AlVO4 (Pnc2) / DFT-r2SCAN / electron effective mass 10.00 m_e
Rb3Ca2US6 (#12) / r²SCAN+rVV10 / electron effective mass 7.40 m_e
RbGdS2 (#166) / r²SCAN+rVV10 / electron effective mass 0.63 m_e
Rb2SrU2S7 (#139) / r²SCAN+rVV10 / electron effective mass 7.00 m_e
HoTmAg2Te4 (#35) / r²SCAN+rVV10 / electron effective mass 0.55 m_e
Rb4SnS4 (#218) / r²SCAN+rVV10 / electron effective mass 0.47 m_e
CeGdCu2O2Se2 (P4mm) / DFT-r2SCAN / electron effective mass 1.30 m_e
Ba2SrCa3Te6 (#12) / r²SCAN+rVV10 / electron effective mass 0.37 m_e
K3Zn2NiF9 (#164) / r²SCAN+U / electron effective mass 6.90 m_e
NH4CuPO4·H2O (#31) / r²SCAN+rVV10 / electron effective mass 4.70 m_e
LiFe2P3O10 (#11) / r²SCAN+U / electron effective mass 36.00 m_e
CeThO4 (P4/mmm) / DFT-r2SCAN / electron effective mass 6.20 m_e
ThAl4C4 (#87) / DFT-r2SCAN / electron effective mass 0.51 m_e
Ba4SbAsBr2 (P2/m) / r²SCAN+rVV10 / electron effective mass 0.45 m_e
KMgAuTe2 (#67) / r²SCAN+rVV10 / electron effective mass 0.50 m_e
Rb3ZnB5O10 (#14) / DFT-r2SCAN / electron effective mass 0.55 m_e